Relaxed structures from a DFT study of these cases:
- tetrakis(dimethylamido)hafnium adsorbed on a full inhibitor layer of 3-hexyne (bound by hexyne + H* → C6H11*; 2.8 per nm²) on wurtzite CoO(0001) with 5.7 bridging OH per nm² (a model of cobalt's native oxide)
- the reaction O-[C6H11]* + Hf(NMe2)4 → O-Hf(NMe2)3* + [C6H11]NMe2* (Hf(NMe2)4 = tetrakis(dimethylamido)hafnium) at a full inhibitor layer of 3-hexyne (bound by hexyne + H* → C6H11*; 2.8 per nm²) on wurtzite CoO(0001) with 5.7 bridging OH per nm² (a model of cobalt's native oxide)
- the reaction O-H* + Hf(NMe2)4 → O-Hf(NMe2)3* + HNMe2 (Hf(NMe2)4 = tetrakis(dimethylamido)hafnium) at a full inhibitor layer of 3-hexyne (bound by hexyne + H* → C6H11*; 2.8 per nm²) on wurtzite CoO(0001) with 5.7 bridging OH per nm² (a model of cobalt's native oxide)
- tetrakis(dimethylamido)hafnium adsorbed on a full inhibitor layer of 3-hexyne (bound by hexyne + H* → C6H11*; 2.8 per nm²), less one molecule per cell, on wurtzite CoO(0001) with 5.7 bridging OH per nm² (a model of cobalt's native oxide)
- the reaction O-H* + Hf(NMe2)4 → O-Hf(NMe2)3* + HNMe2 (Hf(NMe2)4 = tetrakis(dimethylamido)hafnium) at a full inhibitor layer of 3-hexyne (bound by hexyne + H* → C6H11*; 2.8 per nm²), less one molecule per cell, on wurtzite CoO(0001) with 5.7 bridging OH per nm² (a model of cobalt's native oxide)
- the reaction O-[C6H11]* + Hf(NMe2)4 → O-Hf(NMe2)3* + [C6H11]NMe2* (Hf(NMe2)4 = tetrakis(dimethylamido)hafnium) at a full inhibitor layer of 3-hexyne (bound by hexyne + H* → C6H11*; 2.8 per nm²), less one molecule per cell, on wurtzite CoO(0001) with 5.7 bridging OH per nm² (a model of cobalt's native oxide)

They can include metastable forms and reference structures, such as a clean host or a free molecule. Learned potentials proposed many of the starting structures, and made any amorphous part.

A slab (C32Co48H80HfN4O56), relaxed in r2SCAN+rVV10 with the first 40 atoms held:
221
Lattice="12.7368 0 0 -6.3684 11.0304 0 0 0 32.5" pbc="T T F"
H 1.754 0.906 6.001
H 8.122 0.905 6.001
H 0.161 3.662 6
H 6.529 3.664 6.001
H -1.429 6.42 6.001
H 4.937 6.42 6.001
H -3.023 9.176 6.001
H 3.343 9.177 6.001
O 1.616 0.841 6.953
O 7.983 0.842 6.953
O 4.662 0.851 7.036
O 11.029 0.853 7.035
O 0.023 3.599 6.952
O 3.07 3.609 7.035
O 6.391 3.6 6.953
O 9.437 3.61 7.036
O -1.568 6.356 6.953
O 1.477 6.366 7.036
O 4.799 6.357 6.953
O 7.845 6.368 7.035
O -3.161 9.113 6.953
O -0.115 9.124 7.035
O 3.206 9.114 6.953
O 6.253 9.125 7.036
Co -0.131 1.685 7.573
Co 6.237 1.686 7.574
Co -1.722 4.443 7.574
Co 4.645 4.444 7.574
Co -3.314 7.199 7.574
Co 3.053 7.201 7.574
Co -4.906 9.958 7.574
Co 1.461 9.959 7.574
Co 3.227 1.888 7.74
Co 9.595 1.89 7.74
Co 1.635 4.645 7.739
Co 8.002 4.647 7.74
Co 0.044 7.403 7.741
Co 6.411 7.405 7.739
Co -1.549 10.16 7.74
Co 4.818 10.162 7.739
O 6.332 1.816 9.536
O -0.099 1.881 9.513
O 4.8 4.571 9.497
O -1.664 4.651 9.522
O 3.16 7.33 9.537
O -3.21 7.353 9.525
O 1.541 10.04 9.524
O -4.847 10.137 9.491
O 3.242 1.797 9.679
O 9.525 1.875 9.694
O 1.623 4.592 9.695
O 7.947 4.648 9.703
O 0.022 7.328 9.719
O 6.371 7.404 9.695
O -1.541 10.117 9.691
O 4.745 10.166 9.708
Co 7.914 0.857 10.138
Co 1.53 0.964 10.059
Co -0.075 3.728 10.129
Co -3.224 9.226 10.081
Co 6.351 3.643 10.218
Co 4.762 6.4 10.152
Co 3.137 9.168 10.207
Co 3.249 3.658 10.274
Co 9.541 3.728 10.346
Co -1.641 6.46 10.268
Co 6.353 9.255 10.347
Co 4.811 0.902 10.437
Co 11.11 0.981 10.39
Co 1.622 6.432 10.39
Co 7.966 6.5 10.377
Co 0.002 9.172 10.426
O 8.003 0.668 12.047
O 1.473 0.982 11.96
O -3.338 9.27 11.97
O -0.091 3.757 12.064
O 4.847 6.186 12.057
O 3.179 9.073 12.149
O 3.315 3.607 12.214
O 6.431 3.56 12.156
O -1.647 6.45 12.221
O 9.531 3.741 12.323
O 6.313 9.279 12.323
O 4.847 0.893 12.422
O 11.075 1.034 12.397
O 1.677 6.366 12.404
O 7.923 6.553 12.369
O -0.066 9.132 12.397
Co 1.627 4.432 12.735
Co -4.813 10.255 12.711
Co 0.018 1.941 12.752
Co 3.391 7.257 12.836
Co -3.183 7.543 12.832
Co 6.546 1.726 12.851
Co 3.091 1.779 12.928
Co 9.362 1.861 12.876
Co 4.901 4.478 12.933
Co -1.595 4.644 12.902
Co 7.883 4.657 12.864
Co 6.224 7.389 12.862
Co 1.622 9.981 12.902
Co 4.642 10.153 12.878
Co 0.007 7.257 12.972
Co -1.79 10.048 13.05
O 1.491 2.723 13.978
O 2.777 0.056 14.072
O 7.942 2.014 14.238
O 4.795 7.575 14.202
O -2.371 8.61 14.248
H 2.668 5.205 14.547
H 0.231 4.537 14.611
H 7.888 2.849 14.727
H 5.542 3.124 14.733
H -1.68 8.136 14.741
H 4.743 8.404 14.703
H 2.21 8.653 14.729
O 7.532 4.778 14.81
O 4.304 10.246 14.824
H 1.509 2.696 14.939
C -0.818 4.585 14.905
O -0.478 6.907 14.905
H -1.104 2.461 15.004
C 5.244 4.139 15.033
C 1.982 9.697 14.997
H -5.143 8.973 15.061
H -0.136 9.464 15.177
C 6.366 4.937 15.343
C -1.174 5.881 15.287
C 3.133 10.43 15.349
C 2.706 0.233 15.412
H 0.585 0.361 15.422
H 4.675 0.885 15.542
H -3.212 6.469 15.457
C -1.29 3.347 15.629
C 2.987 5.266 15.597
H 3.397 6.267 15.726
H 3.511 3.198 15.802
H 10.362 3.377 15.77
C 0.687 9.891 15.757
H 0.472 10.962 15.823
C 3.998 4.173 15.909
H 9.905 1.359 16.021
C -4.99 10.918 16.02
C 3.761 0.694 16.105
C -2.405 6.139 16.124
H 6.917 6.841 16.071
C -5.238 9.41 16.061
H 2.088 5.173 16.209
C 9.491 0.441 16.436
C 6.314 5.997 16.409
H 6.494 9.19 16.427
H -2.747 5.196 16.551
H 5.298 6.354 16.565
H -4.505 8.913 16.699
H 8.482 0.661 16.778
H 0.503 3.162 16.847
H -2.051 8.172 16.813
H 1.311 0.301 17.03
C -0.585 3.157 16.973
H 4.269 4.246 16.97
H 0.852 8.174 17.059
C 0.671 9.248 17.141
C -2.219 7.177 17.225
H 5.018 10.804 17.255
H -0.859 2.215 17.45
H 5.527 2.296 17.432
C 3.799 0.994 17.579
H 7.911 5.078 17.562
H 3.073 7.459 17.647
H -0.298 9.381 17.628
C 4.001 10.997 17.6
H -0.829 3.976 17.655
C 6.894 5.44 17.715
H 3.075 1.781 17.835
H 0.869 6.018 17.772
H -3.125 7.219 17.834
H 1.444 9.669 17.791
H 5.918 0.645 17.894
H -1.382 6.934 17.883
C 5.186 1.444 18.027
H 3.61 10.082 18.048
H 6.294 4.61 18.097
H 3.499 0.116 18.165
H 10.41 0.728 18.38
H 6.917 6.217 18.481
H 3.782 6.224 18.704
C 3.19 7.153 18.699
H 1.757 4.923 18.847
C 1.17 5.855 18.819
H 5.193 1.74 19.078
H 3.778 7.926 19.202
H 0.255 5.687 19.398
N 1.918 6.969 19.359
H -2.394 8.901 19.396
H 8.555 0.727 19.725
H -1.108 10.054 19.744
H 6.932 0.181 20.146
C -1.725 9.269 20.188
C 7.958 0.244 20.513
H -2.36 6.678 20.514
H 4.156 10.446 20.645
N -0.912 8.208 20.74
Hf 1.134 8.167 20.8
N 2.102 9.967 20.857
H -2.357 9.742 20.956
C -1.735 7.149 21.289
H 7.957 0.921 21.381
C 3.449 10.045 21.388
H 2.752 5.546 21.713
H -1.113 6.371 21.739
H 3.806 9.055 21.687
H -2.414 7.525 22.069
H 3.501 10.696 22.273
N 1.633 7.135 22.475
C 2.424 5.944 22.674
H 1.853 5.159 23.194
H 3.318 6.144 23.285
H 0.57 8.599 23.552
C 1.17 7.699 23.728
H 0.537 6.991 24.285
H 2.004 7.984 24.386

A slab (C32Co48H80HfN4O56), relaxed in r2SCAN+rVV10 with the first 40 atoms held:
221
Lattice="12.7368 0 0 -6.3684 11.0304 0 0 0 32.5" pbc="T T F"
H 1.754 0.906 6.001
H 8.122 0.905 6.001
H 0.161 3.662 6
H 6.529 3.664 6.001
H -1.429 6.42 6.001
H 4.937 6.42 6.001
H -3.023 9.176 6.001
H 3.343 9.177 6.001
O 1.616 0.841 6.953
O 7.983 0.842 6.953
O 4.662 0.851 7.036
O 11.029 0.853 7.035
O 0.023 3.599 6.952
O 3.07 3.609 7.035
O 6.391 3.6 6.953
O 9.437 3.61 7.036
O -1.568 6.356 6.953
O 1.477 6.366 7.036
O 4.799 6.357 6.953
O 7.845 6.368 7.035
O -3.161 9.113 6.953
O -0.115 9.124 7.035
O 3.206 9.114 6.953
O 6.253 9.125 7.036
Co -0.131 1.685 7.573
Co 6.237 1.686 7.574
Co -1.722 4.443 7.574
Co 4.645 4.444 7.574
Co -3.314 7.199 7.574
Co 3.053 7.201 7.574
Co -4.906 9.958 7.574
Co 1.461 9.959 7.574
Co 3.227 1.888 7.74
Co 9.595 1.89 7.74
Co 1.635 4.645 7.739
Co 8.002 4.647 7.74
Co 0.044 7.403 7.741
Co 6.411 7.405 7.739
Co -1.549 10.16 7.74
Co 4.818 10.162 7.739
O 6.333 1.816 9.536
O -0.099 1.881 9.513
O -1.665 4.645 9.522
O 4.8 4.569 9.498
O 3.161 7.327 9.538
O -3.212 7.352 9.524
O 1.543 10.037 9.525
O -4.844 10.137 9.491
O 3.242 1.795 9.679
O 9.523 1.871 9.693
O 1.622 4.591 9.695
O 7.941 4.645 9.703
O 0.024 7.326 9.719
O 6.371 7.401 9.696
O -1.539 10.114 9.691
O 4.747 10.164 9.707
Co 7.913 0.853 10.142
Co 1.53 0.963 10.061
Co -0.074 3.726 10.131
Co -3.223 9.224 10.08
Co 6.348 3.64 10.226
Co 4.762 6.397 10.155
Co 3.139 9.165 10.205
Co 3.248 3.657 10.274
Co 9.536 3.724 10.343
Co -1.641 6.457 10.261
Co 6.355 9.253 10.344
Co 4.812 0.901 10.435
Co 11.11 0.98 10.389
Co 1.624 6.43 10.393
Co 7.966 6.497 10.376
Co 0.004 9.169 10.427
O 1.47 0.986 11.962
O -3.334 9.272 11.969
O 7.998 0.661 12.051
O -0.092 3.761 12.066
O 4.849 6.186 12.062
O 3.187 9.072 12.146
O 3.309 3.61 12.214
O 6.416 3.557 12.166
O -1.651 6.446 12.212
O 9.516 3.732 12.319
O 6.32 9.277 12.321
O 4.846 0.893 12.418
O 11.073 1.037 12.393
O 1.682 6.366 12.409
O 7.926 6.55 12.369
O -0.062 9.126 12.398
Co 1.626 4.434 12.743
Co -4.808 10.257 12.709
Co 0.015 1.945 12.755
Co 3.395 7.257 12.84
Co -3.18 7.545 12.828
Co 6.544 1.721 12.858
Co 3.091 1.782 12.926
Co 9.357 1.852 12.881
Co 4.887 4.481 12.946
Co -1.611 4.639 12.887
Co 7.872 4.654 12.864
Co 6.229 7.389 12.86
Co 1.626 9.973 12.907
Co 4.65 10.153 12.871
Co 0.004 7.248 12.967
Co -1.784 10.049 13.047
O 1.489 2.728 13.984
O 2.787 0.062 14.064
O 7.939 1.998 14.249
O 4.802 7.579 14.205
O -2.365 8.611 14.245
H 0.187 4.478 14.621
H 2.599 5.215 14.639
H 7.879 2.835 14.734
H 5.502 3.127 14.748
H -1.678 8.129 14.736
H 4.762 8.406 14.708
H 2.294 8.627 14.687
O 7.508 4.764 14.806
O 4.325 10.289 14.815
H 1.518 2.698 14.946
C -0.866 4.548 14.897
O -0.493 6.865 14.885
H -1.177 2.428 14.999
C 2.026 9.652 14.987
C 5.215 4.144 15.052
H -5.122 8.959 15.061
H -0.074 9.317 15.217
C 6.347 4.933 15.347
C -1.21 5.852 15.26
C 2.72 0.228 15.407
H 0.6 0.347 15.41
H -3.221 6.547 15.434
C 3.156 10.411 15.357
H 4.693 0.877 15.545
C -1.38 3.321 15.609
H 10.267 3.361 15.706
C 2.963 5.277 15.674
H 3.379 6.28 15.784
C 0.748 9.749 15.793
H 3.492 3.208 15.852
H 0.486 10.803 15.923
C 3.984 4.181 15.952
C -4.976 10.909 16.012
C 3.777 0.677 16.103
H 9.847 1.326 16.122
C -2.442 6.135 16.087
H 6.914 6.838 16.064
C -5.219 9.401 16.059
H 2.09 5.186 16.326
C 6.314 5.996 16.411
H 6.513 9.18 16.427
C 9.489 0.366 16.495
H -2.841 5.196 16.468
H 5.301 6.354 16.585
H -4.485 8.909 16.7
H 8.477 0.517 16.863
H 0.361 3.111 16.896
H -1.967 8.11 16.861
H 1.32 0.297 17.019
C -0.731 3.138 16.981
H 4.277 4.245 17.009
H 1.021 7.97 16.985
C 0.817 9.033 17.14
C -2.192 7.111 17.234
H 5.077 10.874 17.277
H -1.047 2.214 17.467
H 7.932 5.084 17.539
C 3.816 0.92 17.587
H 5.612 2.136 17.559
H -0.979 3.977 17.637
C 4.042 10.904 17.618
C 6.911 5.431 17.705
H -0.123 9.113 17.689
H 1.61 9.441 17.77
H 5.909 0.429 17.885
H 3.144 1.743 17.874
H -1.359 6.787 17.861
H -3.083 7.18 17.861
H 3.768 9.898 17.945
H 3.45 0.039 18.128
C 5.221 1.255 18.077
H 6.325 4.589 18.078
H 3.313 6.541 18.083
H 0.875 5.799 18.18
H 10.348 0.537 18.484
H 6.931 6.199 18.482
H 1.102 1.408 19.08
H 5.228 1.458 19.149
C 3.296 6.57 19.182
C 0.984 5.947 19.265
H 4.3 6.328 19.54
H 0.699 6.991 19.478
H 3.078 7.611 19.469
H 0.369 2.924 19.611
N 2.322 5.653 19.733
H 0.246 5.304 19.76
H 4.902 3.754 19.944
C 0.867 2.018 19.967
H 3.034 0.503 20.367
H 0.137 1.45 20.566
N 2.05 2.344 20.732
H 6.134 4.758 20.716
C 5.41 3.951 20.901
H 5.979 3.042 21.15
C 2.727 1.153 21.2
Hf 2.56 4.263 21.216
H 3.622 1.416 21.768
H 2.079 0.55 21.855
N 4.451 4.3 21.929
H 1.589 6.847 22.329
N 1.293 4.8 22.71
H -0.05 6.434 22.857
C 1.016 6.195 22.993
H 5.783 5.406 23.14
C 5.07 4.571 23.203
H 0.723 2.875 23.312
H -0.563 4.09 23.441
H 5.627 3.699 23.578
C 0.519 3.919 23.558
H 4.31 4.829 23.942
H 1.277 6.458 24.029
H 0.755 4.071 24.622

A slab (C32Co48H80HfN4O56), relaxed in r2SCAN+rVV10 with the first 40 atoms held:
221
Lattice="12.7368 0 0 -6.3684 11.0304 0 0 0 32.5" pbc="T T F"
H 1.754 0.906 6.001
H 8.122 0.905 6.001
H 0.161 3.662 6
H 6.529 3.664 6.001
H -1.429 6.42 6.001
H 4.937 6.42 6.001
H -3.023 9.176 6.001
H 3.343 9.177 6.001
O 1.616 0.841 6.953
O 7.983 0.842 6.953
O 4.662 0.851 7.036
O 11.029 0.853 7.035
O 0.023 3.599 6.952
O 3.07 3.609 7.035
O 6.391 3.6 6.953
O 9.437 3.61 7.036
O -1.568 6.356 6.953
O 1.477 6.366 7.036
O 4.799 6.357 6.953
O 7.845 6.368 7.035
O -3.161 9.113 6.953
O -0.115 9.124 7.035
O 3.206 9.114 6.953
O 6.253 9.125 7.036
Co -0.131 1.685 7.573
Co 6.237 1.686 7.574
Co -1.722 4.443 7.574
Co 4.645 4.444 7.574
Co -3.314 7.199 7.574
Co 3.053 7.201 7.574
Co -4.906 9.958 7.574
Co 1.461 9.959 7.574
Co 3.227 1.888 7.74
Co 9.595 1.89 7.74
Co 1.635 4.645 7.739
Co 8.002 4.647 7.74
Co 0.044 7.403 7.741
Co 6.411 7.405 7.739
Co -1.549 10.16 7.74
Co 4.818 10.162 7.739
O 6.33 1.819 9.536
O -0.102 1.884 9.514
O -1.667 4.649 9.521
O 4.797 4.574 9.498
O 3.159 7.331 9.537
O -3.214 7.356 9.524
O 1.54 10.042 9.523
O -4.851 10.141 9.491
O 3.239 1.799 9.68
O 9.522 1.876 9.694
O 1.619 4.593 9.695
O 7.944 4.649 9.703
O 0.02 7.328 9.719
O 6.369 7.406 9.696
O -1.544 10.119 9.69
O 4.743 10.167 9.708
Co 7.91 0.859 10.138
Co 1.527 0.967 10.059
Co -0.077 3.73 10.133
Co -3.228 9.229 10.079
Co 6.348 3.645 10.221
Co 4.76 6.402 10.153
Co 3.135 9.169 10.206
Co 3.246 3.661 10.275
Co 9.537 3.728 10.348
Co -1.644 6.459 10.263
Co 6.351 9.257 10.348
Co 4.808 0.904 10.436
Co 11.107 0.983 10.39
Co 1.62 6.432 10.39
Co 7.964 6.501 10.377
Co 0 9.173 10.422
O 8 0.668 12.047
O 1.47 0.987 11.962
O -3.34 9.277 11.967
O -0.091 3.764 12.068
O 4.848 6.19 12.06
O 3.179 9.075 12.147
O 3.31 3.612 12.215
O 6.424 3.562 12.16
O -1.654 6.445 12.214
O 9.525 3.74 12.325
O 6.312 9.282 12.326
O 4.845 0.897 12.42
O 11.074 1.038 12.397
O 1.68 6.369 12.405
O 7.922 6.554 12.37
O -0.069 9.13 12.39
Co 1.627 4.437 12.746
Co -4.814 10.259 12.712
Co 0.017 1.947 12.753
Co 3.392 7.26 12.84
Co -3.182 7.549 12.823
Co 6.545 1.728 12.852
Co 3.09 1.782 12.925
Co 9.359 1.859 12.879
Co 4.894 4.483 12.939
Co -1.602 4.642 12.905
Co 7.877 4.659 12.866
Co 6.225 7.392 12.864
Co 1.617 9.979 12.898
Co 4.64 10.156 12.877
Co 0.004 7.254 12.958
Co -1.79 10.053 13.049
O 1.492 2.726 13.983
O 2.78 0.058 14.073
O 7.94 2.008 14.242
O 4.797 7.577 14.207
O -2.366 8.612 14.241
H 0.217 4.495 14.636
H 2.657 5.256 14.592
H 7.883 2.844 14.729
H 5.522 3.13 14.735
H -1.676 8.128 14.726
H 4.748 8.405 14.709
H 2.228 8.637 14.701
O 7.517 4.773 14.81
O 4.289 10.267 14.821
H 1.513 2.693 14.944
C -0.838 4.552 14.905
O -0.49 6.874 14.878
H -1.122 2.43 15.027
C 5.228 4.145 15.039
C 1.979 9.673 14.982
H -5.103 8.957 15.09
C -1.204 5.855 15.25
H -0.139 9.417 15.166
C 2.699 0.237 15.412
H 0.579 0.35 15.384
C 6.355 4.934 15.351
H -3.227 6.521 15.363
C 3.119 10.417 15.352
H 4.669 0.884 15.561
C -1.336 3.326 15.63
C 2.979 5.282 15.642
H 10.311 3.353 15.727
H 3.49 3.207 15.798
H 3.391 6.279 15.803
C 0.687 9.818 15.759
C 3.986 4.175 15.922
H 0.464 10.882 15.881
C -2.459 6.131 16.043
C -5.005 10.926 16.006
C 3.749 0.693 16.115
H 9.833 1.342 16.076
H 6.925 6.826 16.098
C -5.241 9.417 16.075
H 2.081 5.173 16.254
H -2.856 5.191 16.424
C 6.316 5.983 16.429
H 6.48 9.196 16.41
C 9.461 0.396 16.47
H 5.303 6.346 16.594
H 8.45 0.569 16.835
H -2.038 8.124 16.806
H -4.528 8.944 16.753
H 0.408 3.17 16.918
H 1.275 0.331 17.005
C -0.684 3.164 17.004
H 4.265 4.221 16.983
H 0.827 8.028 16.958
C 0.7 9.102 17.107
C -2.267 7.127 17.182
H 5.031 10.845 17.25
H -0.975 2.232 17.49
H 5.579 2.184 17.493
C 3.775 0.985 17.591
H 7.909 5.036 17.566
C 4.005 10.95 17.605
H -0.957 3.998 17.656
C 6.895 5.406 17.727
H -0.233 9.25 17.656
H 1.527 9.451 17.73
H 3.096 1.815 17.836
H -3.19 7.195 17.76
H 5.861 0.504 17.937
H 0.84 5.976 17.854
H -1.465 6.827 17.861
H 3.006 7.406 17.884
H 3.682 9.984 17.998
C 5.178 1.346 18.07
H 6.29 4.577 18.1
H 3.41 0.125 18.166
H 10.363 0.636 18.428
H 6.93 6.173 18.502
H 1.699 4.845 18.917
C 1.095 5.767 18.904
C 3.085 7.109 18.941
H 3.718 6.207 18.975
H 5.185 1.625 19.125
H -2.441 8.969 19.301
H 0.156 5.549 19.426
N 1.791 6.867 19.537
H 3.608 7.906 19.476
H 1.005 10.448 19.68
H -1.211 9.999 20.044
H -2.643 6.583 20.096
C -1.896 9.169 20.236
H 8.87 0.136 20.274
C 1.536 10.747 20.591
N -1.184 8 20.705
C -2.094 6.91 20.993
Hf 0.833 7.84 21.049
H -2.636 9.519 20.973
H 7.327 0.531 21.054
H -1.552 6.045 21.386
N 1.71 9.623 21.488
H -2.846 7.197 21.745
H 2.28 5.09 21.889
H 3.463 10.357 22.413
N 1.056 6.607 22.636
C 2.457 9.994 22.67
C 1.742 5.348 22.802
H 1.04 4.53 23.03
H 1.957 10.798 23.232
H 2.57 9.135 23.335
H 2.468 5.386 23.627
H -0.204 7.949 23.658
C 0.317 6.997 23.821
H -0.445 6.252 24.095
H 0.976 7.13 24.691

A slab (C24Co48H56O56), relaxed in r2SCAN+rVV10 with the first 40 atoms held:
184
Lattice="12.7368 0 0 -6.3684 11.0304 0 0 0 27.5" pbc="T T F"
H 1.754 0.906 6
H 8.122 0.905 6.001
H 0.161 3.662 6
H 6.529 3.664 6.001
H -1.429 6.42 6.001
H 4.937 6.42 6
H -3.023 9.176 6.001
H 3.343 9.177 6.001
O 1.616 0.841 6.953
O 7.983 0.842 6.953
O 4.662 0.851 7.036
O 11.029 0.853 7.035
O 0.023 3.599 6.952
O 3.07 3.609 7.035
O 6.391 3.6 6.953
O 9.437 3.61 7.036
O -1.568 6.356 6.953
O 1.477 6.366 7.035
O 4.799 6.357 6.953
O 7.845 6.368 7.035
O -3.161 9.113 6.953
O -0.115 9.124 7.035
O 3.206 9.114 6.953
O 6.253 9.125 7.036
Co -0.131 1.685 7.573
Co 6.237 1.686 7.574
Co -1.722 4.443 7.574
Co 4.645 4.444 7.574
Co -3.314 7.199 7.574
Co 3.053 7.201 7.574
Co -4.906 9.958 7.574
Co 1.461 9.959 7.574
Co 3.227 1.888 7.74
Co 9.595 1.89 7.74
Co 1.635 4.645 7.739
Co 8.002 4.647 7.74
Co 0.044 7.403 7.741
Co 6.411 7.405 7.739
Co -1.549 10.16 7.74
Co 4.818 10.162 7.739
O 6.331 1.82 9.536
O -0.101 1.886 9.514
O -1.668 4.649 9.521
O 4.797 4.575 9.497
O 3.158 7.332 9.537
O -3.214 7.356 9.524
O 1.54 10.042 9.525
O -4.848 10.142 9.491
O 3.24 1.798 9.679
O 9.521 1.874 9.694
O 1.619 4.596 9.694
O 7.94 4.649 9.703
O 0.022 7.329 9.72
O 6.371 7.406 9.695
O -1.542 10.118 9.691
O 4.744 10.168 9.708
Co 7.91 0.858 10.143
Co 1.527 0.968 10.061
Co -0.077 3.731 10.132
Co -3.226 9.229 10.079
Co 6.344 3.645 10.225
Co 4.76 6.404 10.151
Co 3.135 9.17 10.207
Co 3.245 3.661 10.27
Co 9.534 3.727 10.345
Co -1.644 6.46 10.261
Co 6.353 9.258 10.345
Co 4.81 0.904 10.435
Co 11.108 0.985 10.389
Co 1.622 6.434 10.393
Co 7.964 6.501 10.376
Co 0 9.173 10.427
O 1.471 0.988 11.963
O -3.337 9.272 11.968
O 7.999 0.664 12.052
O -0.089 3.768 12.067
O 4.85 6.194 12.056
O 3.185 9.076 12.148
O 3.307 3.614 12.209
O 6.412 3.562 12.164
O -1.652 6.445 12.211
O 9.516 3.738 12.321
O 6.318 9.282 12.322
O 4.845 0.896 12.417
O 11.075 1.045 12.395
O 1.685 6.372 12.409
O 7.924 6.552 12.369
O -0.068 9.13 12.398
Co 1.63 4.442 12.743
Co -4.809 10.259 12.71
Co 0.019 1.952 12.754
Co 3.398 7.261 12.844
Co -3.181 7.544 12.827
Co 6.542 1.727 12.854
Co 3.093 1.785 12.924
Co 9.357 1.858 12.88
Co 4.883 4.492 12.941
Co -1.609 4.64 12.895
Co 7.869 4.656 12.864
Co 6.23 7.394 12.862
Co 1.622 9.974 12.906
Co 4.648 10.161 12.868
Co 0.004 7.252 12.96
Co -1.792 10.051 13.051
O 1.498 2.731 13.982
O 2.792 0.059 14.064
O 7.935 2.009 14.244
O 4.806 7.579 14.208
O -2.37 8.608 14.247
H 0.204 4.49 14.617
H 7.874 2.846 14.728
H 5.484 3.156 14.736
H 2.581 5.314 14.704
H -1.68 8.125 14.733
H 4.76 8.411 14.704
H 2.277 8.622 14.697
O 7.501 4.772 14.806
O 4.315 10.277 14.813
H 1.516 2.699 14.943
C -0.848 4.55 14.899
O -0.492 6.87 14.878
H -1.149 2.428 15.02
C 5.202 4.174 15.045
C 2.014 9.651 14.991
H -5.139 8.98 15.058
H -0.087 9.321 15.216
C -1.202 5.852 15.257
C 3.144 10.414 15.348
C 2.735 0.231 15.407
H 0.616 0.367 15.43
C 6.344 4.946 15.352
H -3.209 6.554 15.444
H 4.709 0.873 15.52
C -1.34 3.325 15.63
C 2.969 5.328 15.732
H 3.466 3.244 15.818
H 10.31 3.362 15.752
C 0.731 9.766 15.787
H 3.404 6.317 15.875
H 0.47 10.823 15.89
C 3.975 4.204 15.952
C -4.958 10.92 16.023
C 3.799 0.682 16.091
H 9.842 1.342 16.072
C -2.43 6.132 16.091
H 6.932 6.834 16.092
C -5.214 9.413 16.062
H 2.107 5.226 16.397
C 6.326 5.992 16.432
H 6.524 9.199 16.445
C 9.474 0.394 16.463
H -2.831 5.191 16.466
H 5.318 6.358 16.613
H -4.472 8.909 16.685
H 8.46 0.56 16.819
H 0.431 3.11 16.871
H -1.943 8.097 16.874
H 1.351 0.301 17.034
C -0.657 3.152 16.987
H 4.281 4.219 17.006
H 0.983 8.02 17.036
C -2.168 7.097 17.243
C 0.786 9.088 17.155
H 5.052 10.902 17.268
H 5.612 2.223 17.418
H -0.972 2.237 17.492
H 7.939 5.046 17.538
C 3.855 0.961 17.569
H -0.877 4.002 17.638
C 4.015 10.951 17.603
C 6.926 5.409 17.717
H -0.159 9.195 17.692
H 3.148 1.757 17.84
H 1.575 9.513 17.778
H 5.965 0.561 17.88
H -1.33 6.766 17.86
H -3.054 7.164 17.878
C 5.254 1.378 18.013
H 3.73 9.957 17.955
H 3.543 0.081 18.145
H 6.33 4.575 18.094
H 10.323 0.606 18.45
H 6.968 6.172 18.496
H 5.27 1.67 19.065
